The reaction Mo(PhEt)(PhEt·H)* + H2 → Mo(PhEt·H)(H2)* + PhEt (with the co-reactant's H-H bond parted) on amorphous SiO2 carrying chemisorbed O-Mo(PhEt)(PhEt·H)* (from Mo(PhEt)2 + O-H*, H added to one PhEt), 4.1 OH per nm² (1.45 nm² cell, gas at 10 Pa) was studied in transition-state theory on optB88-vdW//r2SCAN+rVV10 (remark: not checked against measurements; a lower path may exist; one patch of a glass that a learned potential made; the precursor's own reaction is doubtful; the slab has a lower form), where its log10 of the forward rate constant from the adsorbed state (s⁻¹) at 250 °C equals 1.4.
The reaction Rh(acac)3 → Rh(acac)2* + acac* (Rh(acac)3 = tris(acetylacetonato)rhodium) on bare copper(111) (1.48 nm² cell, gas at 10 Pa) was studied in transition-state theory on rev-vdW-DF2//r2SCAN+rVV10 (remark: this method missed its lab check on sticking probabilities; a lower, reacted state exists; with estimated vibrations), where its log10 of the forward rate constant from the adsorbed state (s⁻¹) at 250 °C equals 3.5.
The reaction O-[C3H9Si]* + LaCp3 → O-La(C5H5)2* + [C3H9Si]C5H5 (LaCp3 = tris(cyclopentadienyl)lanthanum) at a full inhibitor layer of (dimethylamino)trimethylsilane (bound by SiMe3(NMe2) + H* → SiC3H9* + C2H7N; 2.5 per nm²) on amorphous HfO2 with 6.7 OH per nm² (1.19 nm² cell, gas at 10 Pa) was studied in transition-state theory on optB88-vdW//r2SCAN+rVV10 (remark: not checked against measurements; one patch of a glass that a learned potential made; with estimated vibrations), where its log10 of the forward rate constant from the adsorbed state (s⁻¹) at 250 °C equals -17.0.
Within transition-state theory on rev-vdW-DF2//r2SCAN+rVV10, the reaction Ru(EtCp)(NC4H4) → Ru(EtCp)* + NC4H4* (Ru(EtCp)(NC4H4) = (ethylcyclopentadienyl)(pyrrolyl)ruthenium) at a full inhibitor layer of butanethiol (bound by BuSH → C4H9S* + ½ H2; 5.6 per nm²) on clean TiN(100) (1.78 nm² cell, gas at 10 Pa) (remark: not checked against measurements; from a constrained structure, not a true saddle; its electronic state is in doubt; the inhibitors move aside, over an unknown barrier; the reference layer relaxed to a lower form; with estimated vibrations) is found to have a log10 of the forward rate constant from the adsorbed state (s⁻¹) at 250 °C of -55.5.
The reaction [C6H6N]* + MoCp2H2 → H* + [C6H6N]MoH(C5H5)2* (MoCp2H2 = bis(cyclopentadienyl)dihydridomolybdenum) at a full inhibitor layer of aniline (bound by aniline → C6H6N* + ½ H2; 2.7 per nm²) on bare W(110) (1.48 nm² cell, gas at 10 Pa) was studied in transition-state theory on rev-vdW-DF2//r2SCAN+rVV10 (remark: not checked against measurements; from a constrained structure, not a true saddle; the true top may be higher; with estimated vibrations), where its log10 of the forward rate constant from the adsorbed state (s⁻¹) at 250 °C equals -2.7.
Within transition-state theory on HSE06-D3(BJ)//r2SCAN+rVV10, the reaction NiCp2 → NiC10H10* (in which the surface's Si-Si bond parts; NiCp2 = bis(cyclopentadienyl)nickel) on Si(100)-(2×1) with H-Si-Si-H surface dimers (one H per dimer atom) (1.18 nm² cell, gas at 10 Pa) (remark: r2SCAN+rVV10 missed its lab check on sticking probabilities; a spin crossing wasn't calculated; its electronic state is in doubt; with estimated vibrations) is found to have a log10 of the forward rate constant from the adsorbed state (s⁻¹) at 250 °C of -8.3.
Within transition-state theory on rev-vdW-DF2//r2SCAN+rVV10, the reaction Si(OH)(OtBu)3 → Si(OH)(OtBu)2* + OtBu* (Si(OH)(OtBu)3 = tris(tert-butoxy)(hydroxy)silane) at a full inhibitor layer of butanethiol (bound by BuSH → C4H9S* + ½ H2; 5.7 per nm²), less one molecule per cell, on bare Ru(0001) (1.57 nm² cell, gas at 10 Pa) (remark: not checked against measurements; from a constrained structure, not a true saddle; with estimated vibrations) is found to have a log10 of the forward rate constant from the adsorbed state (s⁻¹) at 250 °C of -59.2.